NaCmMo2O8 in #82 by r²SCAN => Cm-site μ_spin magnitude (incl. SO coupling) 6.32 μ_B
VSnNaCl6 in #163 by r2SCAN+U+rVV10 => absolute local spin moment on V including SOC 1.75 μ_B
LaUO4 in R-3m by r2SCAN+U => absolute local spin moment on U including SOC 0.80 μ_B
Np2CrBa3O9 in #8 by r2SCAN+U => absolute local spin moment on Cr including SOC 2.43 μ_B
AuAgRbBr6 in #1 by r2SCAN+rVV10 => absolute local spin moment on Ag including SOC 0.28 μ_B, total spin moment M_spin with spin–orbit coupling (SOC) 0.99 μB per formula unit
Ir3Rh3Ni in #176 by r²SCAN => absolute local spin moment on Ni including SOC 0.69 μ_B, absolute local spin moment on Rh including SOC 0.23 μ_B, absolute local spin moment on Ir including SOC 0.24 μ_B, total spin moment M_spin with spin–orbit coupling (SOC) 2.05 μB per formula unit
VUBa3S6 in #167 by r2SCAN+rVV10 => absolute local spin moment on U including SOC 1.89 μ_B, absolute local spin moment on V including SOC 2.24 μ_B
NpU2Ba3O9 in #164 by r2SCAN+U => absolute local spin moment on U including SOC 1.55 μ_B, absolute local spin moment on Np including SOC 2.46 μ_B, total spin moment M_spin with spin–orbit coupling (SOC) 6.69 μB per formula unit